Simulation summary

vdW-DF2 predicts that La4AlSbSeS (P-1) (remark: doubtful: it includes the strain energy of another functional's geometry) has a ΔE_mix vs. P2/m La4AlSbSe2 and P2/m La4AlSbS2 of 4.522 meV per atom.

vdW-DF2 predicts that ordered La4AlSbSe1.5S0.5 (C2/m) (remark: doubtful: it includes the strain energy of another functional's geometry) has a ΔE_mix vs. P2/m La4AlSbSe2 and P2/m La4AlSbS2 of 0.207 meV per atom.